Computed values

1. the gas-phase dissociation CNMe → NMe + C, parent molecule: methyl isocyanide: CCSD(T)//ωB97X-D3(BJ) (remark: not checked against measurements) bond dissociation energy D_0 8.70 eV
2. diamond-cubic germanium (space group Fd3̄m), Si_{Ge}–P_{Ge} complex, at the measured lattice, charge +1, atom: Si with 1 P at 2.35 Å and 3 Ge at 2.42 Å, part of the defect: r2SCAN ΔSCF (remark: such values missed their lab check; one k-point can split like atoms by about 0.3 eV; the frozen core may make Si's shifts 10 to 20% too large) Si 2p core-level shift with respect to Si_Ge in the 0 charge state 0.66 eV, initial-state Si 2p binding-energy shift with respect to the Si_Ge defect with charge 0 0.65 eV, final-state component of the Si 2p CLS (vs. Si_Ge with q = 0) 0.01 eV
3. second transition state in the aqueous cleavage of the Si-F bond of Si(SiH3)3-F (a cluster model of silicon after a halogen's etch) by OH⁻, 1 further explicit water, etchant at 1 mol/L, associative path; at this point: Si-F breaks: B3LYP-D4/C-PCM Si(central)–F(leaving) bond length 2.132 Å, magnitude of the imaginary frequency ν‡ 106 cm-1
4. the reaction CHOH* → COH* + H* on Si/Ti-terminated Ti5Si3(0001): r2SCAN+rVV10//rev-vdW-DF2 (remark: the same calculation in rev-vdW-DF2 missed its lab check; run without spin, with rev-vdW-DF2's change with spin added; the program warned about an electronic state; the saddle is mainly another motion than the bond's breaking) forward activation barrier from the adsorbed reactant 0.92 eV
5. clean Mo(110) surface, MoCl5 adsorbed on a full inhibitor layer of (dimethylamino)trimethylsilane (bound by SiMe3(NMe2) → SiC5H14N* + ½ H2; 2.0 per nm²), 1.54 nm² supercell, gas pressure 10 Pa: transition-state theory on rev-vdW-DF2//r2SCAN+rVV10 (remark: not checked against measurements; the inhibitors move aside, over an unknown barrier; with estimated vibrations) log10(θ) at adsorption-desorption equilibrium for the intact molecule, 400 °C, reactions ignored 0.0
6. P42/nmc-phase Hf₀.₅Zr₀.₅O₂ whose cation sites are 9.38% Be and whose O sites are 4.69% vacant, the vacancies compensating the dopant, stress-free, Zr₁₅Hf₁₄Be₃O₆₁ SQS supercell, one configuration: HSE (remark: not checked against measurements; the tetragonal cell is distorted, and is tetragonal only on average) shortest pseudocubic lattice parameter 5.050 Å, bpc (apc ≤ bpc ≤ cpc) 5.061 Å, longest edge of the pseudocubic cell 5.164 Å
7. TiC (space group Fm-3m), Ag migration by the vacancy mechanism, on C's site, paired with a vacancy of C: RPBE on r2SCAN geometries (remark: not checked against measurements) solute–vacancy binding energy (positive = attractive) 0.12 eV
8. otherwise unpassivated Ge(001)-(2×1), reaction H* + Cl* → HCl(g) (recombinative desorption) at the two atoms of one dimer (Ge-H and Sn-Cl), cell cross-section 2.56 nm² parallel to the surface: transition-state theory on HSE06-D3(BJ)//r2SCAN+rVV10 (remark: r2SCAN+rVV10 missed its lab check on barriers; the products lie above the transition state; the reference surface relaxed to a lower form) lg(k/s⁻¹) at 300 °C -0.6, lg(k/s⁻¹) at 400 °C 1.5, lg(k/s⁻¹) at 500 °C 3.0